| Crystal | Symmetry | Case | Method | Remark | Result |
|---|---|---|---|---|---|
| Pt3Pd3GeSi2 | P-62m | - | PET-OMat-S (machine-learned potential) | - | cell volume per atom 15.2 Å^3/atom |
| Mg$_2$NbO$_4$ | Imma | - | DFT (PBEsol) | doubtful | density of states N(E) averaged over approximately E$_F$ ± 0.4 eV 0.172 states/eV per atom |
| Pb2SnTiO6 | P4/mmm | - | DFT (PBEsol) | - | density 8.786 g cm⁻³; average distance from each atom to its closest neighbor 2.130 angstrom; lattice parameter a 4.009 angstrom; unit-cell edge length c 7.962 angstrom; average of the 6 shortest interatomic distances from the Sn site 2.025 angstrom |
| Gd$_2$B$_4$O$_9$ | P$\bar{1}$ | - | PBE+U | - | cell volume per atom 9.7 Å^3/atom |
| MgCdTe2 | P4/mmm | - | PET-OMAD-S (machine-learned potential) | - | cell volume per atom 26.4 Å^3/atom |
| Sr2Pd4As2SbP | P4mm | +2.4% biaxial strain in the (100) plane | r2SCAN meta-GGA | - | cell volume per atom 20.9 Å^3/atom |
| ordered In$_{0.75}$Al$_{0.25}$As | Cm | - | DFT (PBEsol) | - | cell volume per atom 26.6 Å^3/atom |
| ordered TlCl$_{0.5}$Br$_{0.5}$ | P4mm | - | DFT (PBE) | - | density 6.960 g cm⁻³; average distance from each atom to its closest neighbor 3.423 angstrom; lattice parameter a 3.969 angstrom; unit-cell edge length c 23.81 angstrom; average distance from the Tl site to its first coordination shell 3.615 angstrom |
| MnCdSb2S2 | Pm | - | DFT (PBEsol) | - | density of states N(E) averaged over approximately E$_F$ ± 0.2 eV 0.471 states/eV per atom; spin polarisation in the vicinity of the Fermi level -23.70 %; maximum atom-resolved spin moment 2.924 μ_B |
| In6Al2N7As | Cm | - | DFT (PBE) | - | density of states N(E) averaged over approximately E$_F$ ± 0.4 eV 0.059 states/eV per atom |
| InGaPSb | Pmm2 | -2.4% biaxial strain in the (100) plane | r2SCAN meta-GGA | - | computed E$_g$ (direct) 0.299 eV |
| chromium thiobromide | - | free-standing 2D crystal | HSE06 hybrid DFT | - | computed energy band gap 1.75 eV |
| ordered Si$_{0.5}$Sn$_{0.5}$ | Amm2 | - | DFT (PBE) | - | cell volume per atom 22.2 Å^3/atom |
| MnCdTe2 | R3m | on the lattice of MnHgTe2 | DFT (PBEsol) | - | average distance from each atom to its closest neighbor 2.721 angstrom; average of the 4 shortest interatomic distances from the Cd site 2.804 angstrom |
| zinc blende Si$_{0.5}$Ge$_{0.5}$ | - | +1.2% (110) biaxial strain | PET-OMAD-S (machine-learned potential) | - | cell volume per atom 21.6 Å^3/atom |
| SnGeN2 | Ima2 | +1.2% shear strain between [001] and [100] | DFT (PBEsol) | - | CBM effective mass 0.26 m₀ |
| As$_2$Te$_2$O | R3m | - | DFT-LDA | doubtful: it includes the strain energy of another functional's geometry | formation energy -0.17 eV atom⁻¹ |
| chalcopyrite zinc germanium diarsenide | - | - | WC | - | bulk modulus B$_0$ 74 GPa |
| AgInCuSn | Pm | under 0.5 GPa pressure | DFT (PBE) | - | density of states N(E) averaged over approximately E$_F$ ± 0.2 eV 0.362 states/eV per atom |
| ordered Hg$_{0.5}$Zn$_{0.5}$Cl$_2$ | - | free-standing 2D crystal, +1.5% in-plane uniaxial strain perpendicular to the shortest lattice vector | DFT (PBE) | - | E$_{strain}$ 0.417 meV/atom; uniaxial membrane stress (negative in compression) 0.134 N/m |
| ordered W$_{0.4}$Mo$_{0.6}$N | P$\bar{6}$m2 | +0.8% (0001) biaxial strain | DFT (PBEsol) | - | lattice parameter a 2.868 angstrom; unit-cell edge length c 14.19 angstrom; density 11.92 g cm⁻³; average distance from each atom to its closest neighbor 2.165 angstrom; distance from nitrogen to the closest atom in its first coordination shell 2.150 angstrom; d$_{max}$ from N to its first coordination shell 2.218 angstrom |
| HfWTi$_3$C$_5$ | R3m | +2% uniaxial strain parallel to [0001] | DFT (PBE) | - | density of states N(E) averaged over approximately E$_F$ ± 0.2 eV 0.213 states/eV per atom |
| Ga2TeSe | Cm | - | PBE+D3(BJ) | - | CBM effective mass 0.10 m₀ |
| Ga$_2$Al$_3$P$_3$As$_2$ | Cm | -1.5% (100) biaxial strain | GFN1-xTB (tight binding) | - | cell volume per atom 21.6 Å^3/atom |
| Ga$_4$TeSe$_2$S | P3m1 | - | PBE+D3(BJ) | - | formation energy -0.50 eV atom⁻¹ |
| NaLiTa$_2$O$_6$ | R32 | - | MACE-MPA-0 (machine-learned potential) | without LO-TO splitting | highest-frequency Γ mode without LO–TO splitting 919 cm^-1 |
| PbBaZr2O6 | P4/mmm | - | DFT (PBEsol) | - | computed E$_g$ (direct) 3.413 eV |
| Ga$_3$Sb$_2$P$_5$ | R3m | - | DFT (PBEsol) | doubtful: it includes the strain energy of another functional's geometry | formation energy -0.13 eV atom⁻¹ |
| HfTiO4 | P4/mmm | - | PBE+U | - | computed E$_g$ (direct) 2.053 eV |
| In$_2$BiSbSe$_3$Te$_3$ | - | free-standing 2D crystal | HSE06@PBE | doubtful | E$_{vac}$ − E$_{CBM}$ 4.89 eV |
| YScAlN$_3$ | I4mm | - | DFT (PBEsol) | - | lattice parameter a 3.233 angstrom; unit-cell edge length c 13.38 angstrom; density 4.818 g cm⁻³; average distance from each atom to its closest neighbor 2.061 angstrom |
| HgZnSSe | P3m1 | +1% (11$\bar{2}$0) biaxial strain | Stillinger-Weber (force field) | - | cell volume per atom 24.0 Å^3/atom |